Computed values

Compound & Space group & Method & Result & observed \\
\hline
Tl2CS3 & C2/c & r²SCAN+rVV10 & gap slope with pressure -237 meV/GPa; computed gap slope with log volume 4.38 eV; computed least direct gap slope with log volume 2.02 eV; hydrostatic bulk modulus 18.5 GPa & - \\
GdMo$_{16}$O$_{44}$ & #1 & r²SCAN+U & gap slope with pressure -6.4 meV/GPa; computed gap slope with log volume 0.21 eV; computed least direct gap slope with log volume 0.48 eV; log moment slope with log volume 0.15; hydrostatic bulk modulus 33.5 GPa & - \\
InNbO4 & Cmcm & r2SCAN meta-GGA & gap slope with pressure 37.8 meV/GPa; computed gap slope with log volume -2.62 eV; computed least direct gap slope with log volume -4.48 eV; hydrostatic bulk modulus 69.3 GPa & InNbO4 (wolframite, P2/c): bulk modulus = 179 GPa \\
Cs$_5$BiMo$_4$O$_{16}$ & #15 & r2SCAN meta-GGA & gap slope with pressure -21.1 meV/GPa; computed gap slope with log volume 0.57 eV; computed least direct gap slope with log volume 0.57 eV; hydrostatic bulk modulus 27.1 GPa & - \\
BaAgTeCl & #129 & r²SCAN+rVV10 & gap slope with pressure -46.5 meV/GPa; computed gap slope with log volume 1.78 eV; computed least direct gap slope with log volume 1.78 eV; hydrostatic bulk modulus 38.3 GPa & - \\
Mn$_2$AlO$_4$ & #62 & r²SCAN+U & gap slope with pressure -14.3 meV/GPa; computed gap slope with log volume 1.93 eV; computed least direct gap slope with log volume 1.78 eV; log moment slope with log volume 0.14; hydrostatic bulk modulus 135 GPa & - \\
C$_{12}$H$_{14}$CoLiN$_{10}$O$_2$ & #15 & r²SCAN+rVV10 & gap slope with pressure -82.7 meV/GPa; computed gap slope with log volume 1.13 eV; computed least direct gap slope with log volume 1.13 eV; hydrostatic bulk modulus 13.7 GPa & - \\
SrP$_6$N$_{12}$H$_4$ & #42 & r2SCAN meta-GGA & gap slope with pressure 45.3 meV/GPa; computed gap slope with log volume -4.52 eV; computed least direct gap slope with log volume -5.25 eV; hydrostatic bulk modulus 99.6 GPa & - \\